{"formula": "wolframite-type InVO4", "sg": "P2/c", "case": "As substituting for O (2-fold site), 1 in 16", "xc": "DFT-HSE06", "substitutional energy [eV]": 3.35}
{"formula": "AlBaSiH", "sg": "P3m1, #156", "xc": "HLE17", "strong optical absorption onset E_onset at 10 μm⁻¹ [eV]": 1.854, "589 nm reflectivity [%]": 40.99, "589 nm refractive index": 4.357, "589 nm extinction coefficient": 0.914, "193 nm refractive index": 0.932, "193 nm extinction coefficient": 1.700}
{"formula": "Mg-La-Pd-Au compound Mg₃La₃PdAu₂", "sg": "P6̄2m, #189", "case": "(101̄0) surface plane, 6.7 Å film", "xc": "DFT-r2SCAN", "work function [eV]": 2.75}
{"formula": "UNCl(100) surface", "sg": "P4/nmm, #129", "case": "7.6 Å film", "xc": "DFT-r2SCAN", "electron affinity χ [eV]": 3.34}
{"formula": "magnesium nickel hydride (MgNi₂H₃)", "sg": "Cmce, #64", "xc": "DFT-PBEsol", "elastic-constant Debye temperature T_D [K]": 577.7}
{"formula": "Nb₂AsP", "sg": "C2, #5", "case": "silicon at the phosphorus position (Si_P) (site 2 of 2), 1 in 9", "xc": "DFT-PBEsol", "substitutional energy [eV]": 1.47}
{"formula": "Zn₂Ba₂AsSbF₂", "sg": "P4mm, #99", "xc": "DFT-PBEsol", "calculated gap between the highest occupied and lowest unoccupied levels [eV]": 0.000}
{"formula": "CrMn₂GeN", "sg": "I4/mcm, #140", "xc": "DFT-r2SCAN", "remark": "doubtful; without LO-TO splitting", "ω_max(Γ) [1/cm]": 589}
{"formula": "Hg2Zn3S4Se", "sg": "I-4m2", "case": "(100) surface, 7.9 Å film", "xc": "HISS+SOC", "calculated min. direct gap [eV]": 2.561}
{"formula": "Y₂Be₂SiO₇(100) surface", "sg": "P4̄2₁m, #113", "case": "7.3 Å film", "xc": "DFT-HSE06", "electron affinity χ [eV]": 1.27}
{"formula": "strontium zirconium palladium telluride (SrZrPdTe₃)", "sg": "P2₁/m, #11", "case": "iron at the palladium position (Fe_Pd), 1 in 4", "xc": "DFT-r2SCAN", "remark": "doubtful: the moment doesn't fit the electron count, so bands are partly filled on this k-mesh", "total magnetization of the cell [Bohr magnetons]": 2.779, "highest spin magnetic moment among all atomic sites [Bohr magnetons]": 2.997}
{"formula": "PdPt3S8", "sg": "C2/m", "xc": "DFT-r2SCAN", "remark": "doubtful: the cell and its end members may not have kept one structure", "ΔE_mix vs. Pnnm PtS₂ and Pnnm PdS₂ [meV atom⁻¹]": 47.3}
{"formula": "Pb₈Se₃Te₅", "sg": "P4̄m2, #115", "xc": "DFT-HSE06", "calculated widest gap in the density of states around E_F [eV]": 0.781, "calculated gap between the highest occupied and lowest unoccupied levels [eV]": 0.781}
{"formula": "Ga2VPO8", "sg": "P-4", "xc": "revTPSS", "CBM effective mass [m₀]": 2.87}
{"formula": "barium iron tin oxide (Ba₃Fe₂SnO₉)", "sg": "P3̄m1, #164", "xc": "MACE-MPA-0 (machine-learned potential)", "V/N [Å³/atom]": 13.7}
{"formula": "V-W compound VW", "case": "(001) surface slab, about 9 Å thick ({110} on the underlying cubic axes)", "xc": "DFT-r2SCAN", "DOS near E_F (about ±0.2 eV) [states/eV per atom]": 0.838}
{"formula": "Mg-Ag compound MgAg₃", "sg": "P6₃/mmc, #194", "xc": "AM05", "DOS near E_F (about ±0.2 eV) [states/eV per atom]": 0.264}
{"formula": "Hf-Co-Sn compound Hf₂CoSn", "sg": "P2₁/m, #11", "case": "(100) surface plane, 5.4 Å film", "xc": "optB88-vdW", "remark": "doubtful: it includes the strain energy of another functional's geometry", "surface energy σ [J/m²]": 1.44}
{"formula": "Pd₆BBi₂(111) surface", "sg": "Fm3̄m, #225", "case": "4.8 Å film", "xc": "DFT-r2SCAN", "calculated band gap [eV]": 0.00}
{"formula": "Sb2S3", "case": "neutral Sb-on-S antisite (2-fold site) in a sheet, 30-atom cell", "xc": "DFT-r2SCAN", "remark": "doubtful", "electron affinity χ [eV]": 4.57}
{"formula": "Pd-Ni compound Pd₇Ni₅", "case": "(100) surface slab, about 11 Å thick", "xc": "DFT-PBEsol", "a-axis length [Å]": 2.677, "b-axis lattice constant [Å]": 10.69, "nearest-neighbor distance averaged over all atoms [Å]": 2.523, "vertical distance between the top and bottom atoms [Å]": 9.263}
{"formula": "Ge₆Si₅C", "sg": "Pm, #6", "case": "arsenic at the germanium position (As_Ge) (site 2 of 6), 1 in 12", "xc": "GFN1-xTB (tight binding)", "DOS near E_F (about ±0.4 eV) [states/eV per atom]": 0.166}
{"formula": "La2Pt3AgSn4", "sg": "P-4m2", "case": "Bi substituting for Sn (site 2 of 3), 1 in 16", "xc": "DFT-r2SCAN", "DOS near E_F (about ±0.4 eV) [states/eV per atom]": 0.437}
{"formula": "Ga₃In₃As₅Sb", "sg": "Pmm2, #25", "case": "bismuth at the antimony position (Bi_Sb), 1 in 4", "xc": "PET-OMat-S (machine-learned potential)", "substitutional energy [eV]": 0.46}
{"formula": "Ba-Rh compound Ba₂Rh", "sg": "P3̄m1, #164", "xc": "DFT-PBEsol", "DOS near E_F (about ±0.2 eV) [states/eV per atom]": 0.673, "Fermi velocity averaged over the Fermi surface [10⁵ m/s]": 4.487, "Voigt–Reuss–Hill shear modulus [GPa]": 4.96, "isotropic Young's modulus in the Voigt–Reuss–Hill (VRH) scheme [GPa]": 13.10, "c11 [GPa]": 30.84, "c12 [GPa]": 11.61}
{"formula": "barium copper indium sulfide (BaCu₃InS₄)", "sg": "Ama2, #40", "case": "cadmium at the indium position (Cd_In), 1 in 4", "xc": "OFR2", "remark": "doubtful: it includes the strain energy of another functional's geometry", "substitutional energy [eV]": 0.39}
{"formula": "Mg2Ga", "sg": "P-62m", "case": "Al substituting for Mg (next to 6 Ga and 6 Mg), 1 in 24", "xc": "r²SCAN-L", "substitutional energy [eV]": 0.27}
{"formula": "Ruddlesden–Popper Sr3Ti2O7", "sg": "I4/mmm", "case": "Hf substituting for Sr (9-fold site), 8.33% Hf", "xc": "PBEsol+DMFT", "maximum PM-phase persistent d-shell moment [Bohr magnetons]": 0.058, "maximum equal-time d-shell moment [Bohr magnetons]": 1.161}
{"formula": "Ta-Ir compound TaIr₅", "sg": "Cmmm, #65", "case": "(100) surface plane, 3.9 Å film", "xc": "HSE12s", "calculated band gap [eV]": 0.00}
{"formula": "CuO", "sg": "P42/mmc", "case": "Ga substituting for Cu, 1 in 16", "xc": "HISS", "remark": "doubtful: the cells may differ in a second way, such as a distortion that only some of them made, so their differences needn't come from the stated change", "DOS near E_F (about ±0.4 eV) [states/eV per atom]": 0.227}
{"formula": "AuInBi", "sg": "P63mc", "case": "(10-10) surface, 7.8 Å film", "xc": "DFT-r2SCAN", "remark": "doubtful", "work function [eV]": 4.10}
{"formula": "Au2Ag", "sg": "I4/mmm", "xc": "DFT-PBEsol", "E_form [eV atom⁻¹]": -0.04}